First-principles data

Crystal, Symmetry, Method, Bulk modulus K [GPa]
NbIrTe4 (niobium iridium tetratelluride), P2/m, r²SCAN+rVV10, 31
CdAsP, I212121, r²SCAN+rVV10, 51
Pd15MgLa16Sb32, I-42m, r²SCAN+rVV10, 71
YLiSi, P-62m, r²SCAN, 64